Calculated properties

| Crystal | Symmetry | Case | lab value | Theory | Remark | Result |
|---|---|---|---|---|---|---|
| monoclinic Au9Ti | C2/m | neutral Ti on the Au site (site 2 of 5), 30 atoms per supercell | - | r2SCAN meta-GGA | - | mean outward shift of the defect site's first shell of neighbours -0.043 Å; largest shift of a host atom 0.101 Å |
| monoclinic ordered Hf1.5Zr2.5C2SO | Pm | - | - | vdW-DF2 | doubtful: it includes the strain energy of another functional's geometry | formation energy -1.6 eV/atom |
| Cs2RuF2I2Br2 | Fmmm | - | - | r2SCAN meta-GGA | doubtful | hole mass (harmonic mean over directions) 2.300 m_e |
| cubic CeCs2I6 | Fm-3m | (111) surface, 20.3 Å slab | - | r2SCAN meta-GGA | - | ionization energy 6.0 eV |
| K2LiSb | Cmcm | Na substituting for Li, 1 in 8 | - | HISS | - | calculated widest gap near the Fermi level 1.409 eV; calculated gap between filled and empty levels 1.409 eV |
| LaCaSi2 | - | (001) surface slab, thickness ≈ 13 Å, indices referred to the ordered cell, Ge substituted for the outermost Si | - | HSE06 hybrid DFT | - | calculated band gap 0.0 eV |
| hexagonal RhV3Nb2 | P63/mmc | Zr dopant on a Nb site, 1 of 12 replaced | - | HSE06 hybrid DFT | - | density of states within about 0.4 eV of the Fermi level 0.683 states/eV per atom |
| cubic Pb3Ca | Pm-3m | neutral Ca vacancy, 32 atoms per supercell | - | r2SCAN meta-GGA | - | mean outward shift of the defect site's first shell of neighbours -0.090 Å; largest shift of a host atom 0.090 Å |
| η-Cu2Ti4O | - | Ag dopant on a Ti site (6-fold site), 1 of 16 replaced | - | r2SCAN meta-GGA | - | density of states within about 0.4 eV of the Fermi level 0.679 states/eV per atom; spin polarisation near the Fermi level -10.52 %; net spin moment of the cell 9.32 μB; largest spin moment on one atom 0.462 μB |
| tetragonal MnSn2 (manganese distannide) | I4/mcm | - | ordered moment = 2.36 μB (CuAl2 (C16) type, for Mn, 77 K, neutron diffraction) | DFT (PBEsol) | - | density of states within about 0.4 eV of the Fermi level 0.618 states/eV per atom; spin polarisation near the Fermi level -27.76 %; largest spin moment on one atom 2.172 μB |
| titanite-type CaGe2O5 | C2/c | Ga dopant on a Ge site (6-fold site), 1 of 8 replaced | - | PBEsol+D3 | - | net spin moment of the cell 1 μB; largest spin moment on one atom 0.262 μB |
| Nb2Ta2Hf | - | (0001) surface slab, thickness ≈ 10 Å, indices referred to the ordered cell, V substituted for the outermost Ta | - | r2SCAN meta-GGA | - | density of states within about 0.2 eV of the Fermi level 1.041 states/eV per atom; spin polarisation near the Fermi level -19.26 %; largest spin moment on one atom 2.341 μB |